| compound | symmetry | functional | remark | formation energy from the elements [eV atom⁻¹] |
|---|---|---|---|---|
| monoclinic ordered AuScTe0.25Se1.75 | Pm | PBEsol | - | -0.9 |
| rhombohedral MgAl2HfO6 | R3 | MACE-MPA-0 (machine-learned potential) | - | -3.2 |
| monoclinic SnPtS4 | P2/m | LDA | doubtful: it relaxed to a cell whose proportions differ from the given one's by over 8% | -0.5 |
| Ti4VSn3 | I4/mmm | optB88-vdW | doubtful: it includes the strain energy of another functional's geometry | -0.2 |
| MgWN2 | P63/mmc | HSE06 | doubtful: it includes the strain energy of another functional's geometry | -1.0 |
| monoclinic VCdI4 | C2/m | rev-vdW-DF2 | - | -0.8 |
| hexagonal Mg6MnAs2 | P-62m | PBEsol | - | -0.1 |
| tetragonal Cs2CuAuC4 | P4/mmm | LDA | - | 0.5 |
| NbW4PtAl2 | Pm | r2SCAN+SOC | - | -0.1 |
| Sc2BiSbO8 | Cmmm | AM05 | doubtful: it includes the strain energy of another functional's geometry | -2.1 |
| BiSeCl | P21/m | rev-vdW-DF2 | - | -0.7 |
| hexagonal TiCr2TaC2 | P6_3/mmc | PBEsol | - | -0.3 |
| tetragonal Pd5AgP | P4/mmm | PBEsol | - | -0.3 |
| Fe5Sn | P-3m1 | PET-OMat-S (machine-learned potential) | - | 0.0 |
| In2Si2O7 | P21/m | SevenNet-0 (machine-learned potential) | - | -2.2 |
| hexagonal BaInP | P6_3/mmc | LDA | - | -0.6 |